Calculated properties

r2SCAN+rVV10 with the gap of HSE06, with independent particles run on IrMnO₄ [I4₁md, No. 109] finished: imaginary part of the film's refractive index at 365 nm = 1.83, real part of the film's complex refractive index at 365 nm = 2.50
r2SCAN, with independent particles run on B2 CdSc finished: imaginary part of the film's refractive index at 365 nm = 1.80, real part of the film's complex refractive index at 365 nm = 2.29
r2SCAN+rVV10, with independent particles run on WC-type SeZr finished: imaginary part of the film's refractive index at 365 nm = 1.98, real part of the film's complex refractive index at 365 nm = 2.52
r2SCAN+U with the gap of HSE06, with independent particles run on Li3Mn3Ti2O10 [P-1] finished: imaginary part of the film's refractive index at 365 nm = 0.20, real part of the film's complex refractive index at 365 nm = 2.41
r2SCAN, with independent particles run on PuIn3 [Pm-3m] finished: imaginary part of the film's refractive index at 365 nm = 2.80, real part of the film's complex refractive index at 365 nm = 1.57
r2SCAN+U with the gap of HSE06, with independent particles run on triclinic NiO₆V₂ finished: imaginary part of the film's refractive index at 365 nm = 0.04, real part of the film's complex refractive index at 365 nm = 2.88
r2SCAN, with independent particles run on B₆Co₂₀V₃ [Fm3̄m, No. 225] finished: imaginary part of the film's refractive index at 365 nm = 3.38, real part of the film's complex refractive index at 365 nm = 2.50
r2SCAN, with independent particles run on IrSc₃Si₃ [Pnma, No. 62] finished: imaginary part of the film's refractive index at 365 nm = 2.33, real part of the film's complex refractive index at 365 nm = 2.69
r2SCAN, with independent particles run on B₂FeRh₃Ru₂Ti₂ [Pbam, No. 55] finished: imaginary part of the film's refractive index at 365 nm = 3.62, real part of the film's complex refractive index at 365 nm = 2.95
r2SCAN, with independent particles run on cubic perovskite FeO₃Sr [Pm3̄m, No. 221] finished: imaginary part of the film's refractive index at 365 nm = 1.77, real part of the film's complex refractive index at 365 nm = 1.04
r2SCAN+U with the gap of HSE06, with independent particles run on B₄Ni₃O₁₀Zn [P1, No. 1] finished: imaginary part of the film's refractive index at 365 nm = 0.00, real part of the film's complex refractive index at 365 nm = 1.84
r2SCAN with the gap of HSE06, with independent particles run on N₆Zn [C2, No. 5] finished: imaginary part of the film's refractive index at 365 nm = 0.00, real part of the film's complex refractive index at 365 nm = 1.97
r2SCAN with the gap of HSE06, with independent particles run on ilmenite-type MnO₃Sn finished: imaginary part of the film's refractive index at 365 nm = 0.06, real part of the film's complex refractive index at 365 nm = 2.13
r2SCAN, with independent particles run on Al₂MgZn₉ [I4₁/amd, No. 141] finished: imaginary part of the film's refractive index at 365 nm = 4.14, real part of the film's complex refractive index at 365 nm = 0.85
r2SCAN+U with the gap of HSE06, with independent particles run on Ba₂O₁₁PrV₃ [P2₁/c, No. 14] finished: imaginary part of the film's refractive index at 365 nm = 0.00, real part of the film's complex refractive index at 365 nm = 2.09
r2SCAN+rVV10, with independent particles run on Cu2GeTe2Se [Imm2] finished: imaginary part of the film's refractive index at 365 nm = 1.54, real part of the film's complex refractive index at 365 nm = 3.04